Computed values

Boltzmann transport with scattering in proportion to the density of states (r2SCAN's bands fitted to HSE06's, with spin-orbit coupling) gives rhombohedral Cs1 Sc1 Se2 (#166) (temperature: 600, bands: hse06, doping: 21) a Seebeck coefficient with 10²¹ electrons per cm³ at 600 K, with scattering in proportion to the density of states of -41 μV/K and a Seebeck coefficient with 10²¹ holes per cm³ at 600 K, with scattering in proportion to the density of states of 8 μV/K.

Boltzmann transport with scattering in proportion to the density of states (r2SCAN's bands fitted to HSE06's, with spin-orbit coupling) gives FeZrTe (F-43m) (temperature: 600, bands: hse06, doping: 21) a Seebeck coefficient with 10²¹ electrons per cm³ at 600 K, with scattering in proportion to the density of states of -129 μV/K and a Seebeck coefficient with 10²¹ holes per cm³ at 600 K, with scattering in proportion to the density of states of 119 μV/K.

Boltzmann transport with scattering in proportion to the density of states (r2SCAN's bands fitted to HSE06's, with spin-orbit coupling) gives cubic Ca2 H6 Pd1 Ru1 (#225) (temperature: 600, bands: hse06, doping: 21) a Seebeck coefficient with 10²¹ electrons per cm³ at 600 K, with scattering in proportion to the density of states of -48 μV/K and a Seebeck coefficient with 10²¹ holes per cm³ at 600 K, with scattering in proportion to the density of states of 137 μV/K.

Boltzmann transport with scattering in proportion to the density of states (r2SCAN's bands fitted to HSE06's, with spin-orbit coupling) predicts that Li3ScTi4Co2Ni3Ge5 (C2) (temperature: 600, bands: hse06, doping: 21) has a Seebeck coefficient with 10²¹ electrons per cm³ at 600 K, with scattering in proportion to the density of states of -77 μV/K and a Seebeck coefficient with 10²¹ holes per cm³ at 600 K, with scattering in proportion to the density of states of 119 μV/K.